DFT results

According to DFT (LDA), Cd substituting for Nb (site 3 of 3) in BaNb7O9 (space group P4/mmm) (7.14% Cd) has a DOS near EF (about ±0.4 eV) of 0.322 states/eV per atom.
According to DFT-PBEsol, chromium incorporated on the molybdenum sublattice (Cr_Mo) in MoFe₂Al (space group Fm3̄m) (1 out of 8) (remark: not the ground state) has a DOS near EF (about ±0.4 eV) of 0.920 states/eV per atom, a spin polarization near the Fermi level of 48.67 %, a net μ_spin per cell of 6.409 Bohr magnetons and a largest local magnetic moment (spin contribution) of 1.591 Bohr magnetons.
At the DFT-PBEsol level, yttrium incorporated on the hafnium sublattice (Y_Hf) in HfVMn₄ (space group F4̄3m) (1 out of 4) shows a DOS near EF (about ±0.4 eV) of 1.416 states/eV per atom, a spin polarization near the Fermi level of 9.72 %, a net μ_spin per cell of 8.706 Bohr magnetons and a largest local magnetic moment (spin contribution) of 0.630 Bohr magnetons.
At the optB88-vdW level, TiSn₂PtSe₈ (space group P1) shows a DOS near EF (about ±0.4 eV) of 0.341 states/eV per atom.
At the DFT-r2SCAN level, Nb substituting for Pt (next to 6 Te) in mitrofanovite Pt3Te4 (space group R-3m) (1 in 12) shows a DOS near EF (about ±0.4 eV) of 0.389 states/eV per atom.
At the DFT (LDA) level, RhCu2In (space group P4/mmm) shows a DOS near EF (about ±0.4 eV) of 0.291 states/eV per atom.
At the DFT-r2SCAN level, neutral nitrogen in an interstitial position (Nᵢ) in Sr₅Pd₂Ag (space group Fmmm) (32-atom simulation cell) shows a DOS near EF (about ±0.4 eV) of 0.533 states/eV per atom.
At the HSE12s level, silicon incorporated on the carbon sublattice (Si_C) (site 1 of 3) in Ti₄MoC₅ (space group R3̄m) (1 out of 20) shows a DOS near EF (about ±0.4 eV) of 0.187 states/eV per atom.
At the DFT-r2SCAN level, a neutral Mn-on-Rh antisite (site 1 of 2) in Ti2MnFeRh2Al2 (space group P-4m2) (32-atom cell) (remark: doubtful) shows a DOS near EF (about ±0.4 eV) of 0.436 states/eV per atom, a spin polarization near the Fermi level of -72.00 %, a net μ_spin per cell of 5.892 Bohr magnetons and a largest local magnetic moment (spin contribution) of 2.311 Bohr magnetons.
According to DFT-PBEsol, a neutral Al-on-Cu antisite in HfTiCo2Cu2Al2 (space group P-4m2) (32-atom cell) has a DOS near EF (about ±0.4 eV) of 0.664 states/eV per atom.
According to r2SCAN+D3(BJ)-ATM, AuAg₂In₄ (space group P1̄) has a DOS near EF (about ±0.4 eV) of 0.369 states/eV per atom.
At the DFT-PBEsol level, cobalt incorporated on the iron sublattice (Co_Fe) in L10 NiFe (1 out of 16) shows a DOS near EF (about ±0.4 eV) of 0.828 states/eV per atom, a spin polarization near the Fermi level of -25.59 %, a net μ_spin per cell of 50.13 Bohr magnetons and a largest local magnetic moment (spin contribution) of 2.594 Bohr magnetons.